Simulation summary

Crystal  System  Method  Remark  ω_max(Γ) [cm^-1]
half-Heusler VNiSb  under 2.5 GPa pressure  r2SCAN  doubtful; without LO-TO splitting  218